- Al1 Ta1 in P4/mmm: revPBE lowest zone-center optical phonon frequency (negative if imaginary) 210.6 cm^-1